Computed values

## a-InGaZnO (In:Ga:Zn = 1:3:6), O atom (of a hydroxyl; neighbours Zn at 1.97 Å (which has 4 O), Zn at 2.07 Å (4 O), In at 2.34 Å (6 O); H at 0.993 Å; 0.99 Å from the defect) at interstitial H (charge +1; as a hydroxyl; nearest metals Zn at 2.3 Å, Zn at 2.4 Å, Zn at 2.5 Å, Zn at 2.6 Å and In at 2.8 Å), 1 eV smearing, energy calibration from the experimental ZnO peak position
r²SCAN with a full core hole results
remark: not checked against measurements; a learned potential made the glass; includes a lasting rearrangement of the glass
O K-edge σ_abs at peak 1 of 3: 1.24 Mb
absolute height of the 2nd of 3 peaks in the oxygen K-edge absorption spectrum: 0.46 Mb
oxygen K-edge X-ray absorption cross section at peak 3 of 3: 0.41 Mb

## Mo(110), with half a layer of O in threefold hollows (2×1), band of the rock of NH2 bonded to two Mo (mixed with the twist of NH2 bonded to two Mo; the higher in wavenumber of 2 such; one mode per cell) at the reacting site after the step NH3 → NH2* + H* (NH3 dissociates at a bond to H), 1.1 nm² cell
rev-vdW-DF2 results
remark: such values missed their lab check in r2SCAN+rVV10; the product may have lower forms
ω_harm: 711 1/cm

## monoclinic β-Ga2O3 (C2/m) with 8.33% of the Ga atoms replaced by P (3.2×10²¹ cm⁻³), neutral dopant in a periodic supercell, site coordinated by 4 O, undoped r2SCAN lattice parameters, C_s site symmetry, without SOC
TASK on r²SCAN geometries results
remark: not checked against measurements; another form is close in energy, and other methods may prefer it; one dopant per cell can't show mixed charge states
free carriers per dopant in the host bands: 0.00

## α-cristobalite SiO2(101) with 4.9 single silanols per nm², reaction O-SiMe3* + [AlMe2(OiPr)]2 → O-Al2Me3(OiPr)2* + SiMe4 (inhibitor's displacement; following O-H* + SiMe3(NMe2) → O-SiMe3* + HNMe2; the grafted Si is bonded to one O of the surface), 1.63 nm² cell
r²SCAN+rVV10 results
remark: the saddle covers only part of the step
zero-point energy correction to the activation energy from the adsorbed state: -0.02 eV
zero-point vibrational contribution to the energy of the activated complex, relative to the separated reactants: -0.01 eV

## a-InGaO (In:Ga = 1:1), Ga atom (bonded to 4 O; 3.88 Å from the defect) at interstitial H (charge +1; as a hydroxyl; nearest metals In at 2.7 Å, In at 2.7 Å, In at 2.8 Å, Ga at 3.0 Å and Ga at 3.4 Å)
r2SCAN meta-GGA results
remark: not checked against measurements; a learned potential made the glass; without the cell's charged background, about 0.2 eV higher per unit of positive charge; with the core hole its sign may differ
initial-state ΔBE(Ga 1s) vs. the Ga mean in the defect-free film: 0.56 eV
initial-state gallium 1s core-electron binding energy minus that of the same atom without the defect: 0.09 eV

## formation of cyclo[CH2CH2CH2CH2CHCH]* and H* from cyclo[CH2CH2CH2CH2CH2CH]* on the Rh(100) facet
optB88-vdW//rev-vdW-DF2 results
remark: the same calculation in rev-vdW-DF2 missed its lab check
activation energy from the adsorbed reactant: 0.38 eV

## monoclinic ZrO2, Tc replacing Zr, spin-polarized, total moment 3 μB at charge state 0 and 2 μB at charge state -1
HSE06 hybrid DFT results
remark: the host also self-traps holes; such values missed their lab check
full width at half maximum of the emission band at 0 K for hole capture at charge -1: 0.55 eV

## fluorinated wurtzite-phase ZnO(10-10) carrying 11.9 F/nm², N atom (bonded to 2 C and Si) of intact adsorbed SiMe2(NMe2)2, surface coverage 0.75 nm⁻²
PBEsol ΔSCF on r²SCAN+rVV10 geometries results
remark: its lab check passed, but had no case like this; the surface is metastable, as it has a lower form; a bond of the surface opens
N 1s core ionization energy (relative to the vacuum level of the surface with no adsorbate, calibrated using one experimental peak): 405.21 eV

## Cu(CF3C(O)CC(CF3)O)(hfac) adsorbed on Al/Cu-terminated θ-CuAl2(101), hfac: hexafluoroacetylacetonate
rev-vdW-DF2 results
remark: the surface itself rearranges
Bader charge on the adsorbate (net): -3.28 e
ΔΦ_ads at an area of 1.88 nm² per adsorbate: 0.61 eV
top harmonic vibrational frequency of the adsorbed species: 3127 1/cm

## Al3 Ru2 (space group I4/mmm), Fe replacing Al, most favorable crystallographically distinct site, rich conditions limited only by the pure elements or spontaneous vacancies, no other intermetallics or compounds included
r2SCAN meta-GGA results
remark: not checked against measurements
defect formation energy of dissolved Fe, Ru-rich chemical potentials, bulk Fe reference: 0.19 eV
defect formation energy of dissolved Fe, Al-rich chemical potentials, bulk Fe reference: 1.47 eV

## the aqueous cleavage of the Si-Si bond of SiH3-SiH3 (a cluster model of silicon) by OH⁻, 6 further explicit waters, etchant at 1 mol/L, associative path
PBE0-D3(BJ)/SMD//B3LYP-D4 results
remark: this method missed its lab check
largest free energy barrier at 25 °C measured from the reactants or any preceding minimum: 49.3 kJ mol⁻¹
lg(k/s⁻¹) per bond from Eyring theory at 25 °C and c(etchant) = 1 mol/L: 4.2

## a-InGaZnO (In:Ga:Zn = 2:1:2), O atom (of a hydroxyl; neighbours Zn at 2.02 Å (which has 5 O), In at 2.33 Å (5 O), In at 2.33 Å (5 O); H at 0.991 Å; 0.99 Å from the defect) at interstitial H (charge -1; as a hydroxyl; nearest metals Zn at 2.5 Å, In at 2.7 Å, In at 2.8 Å, In at 3.0 Å and Zn at 3.1 Å)
LAK on r²SCAN geometries results
remark: such values missed their lab check; a learned potential made the glass; metals trap two of the electrons, and in HSE06 such forms are almost never as stable as charge +1; includes a lasting rearrangement of the glass
nuclear quadrupole coupling constant C_Q of ¹⁷O: -5.11 MHz
EFG tensor asymmetry: 0.44